DFT results

Task: estimate the r²SCAN result for FePS (space group P21/c).
Answer: density 5.06 g/cm³, energy above competing phases 15 meV/atom and cohesive energy 4.13 eV/atom
As measured, it has a density of 4.84 g/cm³ (arsenopyrite type, 298 K, X-ray density).

Task: estimate the r²SCAN result for gallium antimonide.
Answer: density 5.52 g/cm³, energy above competing phases -235 meV/atom and cohesive energy 2.93 eV/atom
Measurements on it find a density of 5.6 g/cm³ (solid at its melting point) and a cohesive energy of 587 kJ/mol (heats of formation).

Task: estimate the r²SCAN result for ZrTaTe<sub>6</sub> (space group #2).
Answer: density 7.34 g/cm³, energy above competing phases 31 meV/atom, cohesive energy 3.96 eV/atom and states at Fermi level 0.24 per eV per atom

Task: estimate the r²SCAN result for HoCu3Cl6 (space group P31m).
Answer: density 3.96 g/cm³ and energy above competing phases 47 meV/atom

Task: estimate the r²SCAN result for Ba<sub>2</sub>BP<sub>2</sub> (space group #12).
Answer: density 3.62 g/cm³, energy above competing phases 139 meV/atom, cohesive energy 4.32 eV/atom and states at Fermi level 0.45 per eV per atom

Task: estimate the r²SCAN result for GdThRu<sub>6</sub>B<sub>4</sub> (space group #47).
Answer: density 10.78 g/cm³, energy above competing phases 22 meV/atom, cohesive energy 6.55 eV/atom and states at Fermi level 0.65 per eV per atom

Task: estimate the r2SCAN+rVV10 result for CsSrI3 (space group Cmcm).
Answer: density 4.29 g/cm³, energy above competing phases 0 meV/atom and cohesive energy 3.33 eV/atom
Measurements on CsSrI3 (Cmcm) find a density of 4.25 g/cm³ (single crystal, Eu-doped).

Task: estimate the r²SCAN result for LaRh<sub>6</sub>Si<sub>4</sub> (space group #187).
Answer: density 8.89 g/cm³, energy above competing phases -26 meV/atom, cohesive energy 6.05 eV/atom and states at Fermi level 0.31 per eV per atom